First-principles data

CHNC(CH3)NC(ads) on Co(0001)
functional: rev-vdW-DF2
remark: some starts fell apart, so it may be short-lived
shortest bond from adsorbate C to surface Co: 1.88 Å
shortest bond from adsorbate N to surface Co: 1.88 Å
longest C-N bond length within the adsorbate: 1.36 Å
C-C bond length within the adsorbate: 1.49 Å